First-principles data

rhombohedral SnNiTe2 (R-3m) / PET-OMat-S (machine-learned potential) / shear modulus (Hill average): 22.76 GPa / Young's modulus (Hill average): 60.54 GPa / elastic constant C11: 96.23 GPa / elastic constant C12: 35.04 GPa / elastic constant C13: 50.41 GPa / elastic constant C33: 71.11 GPa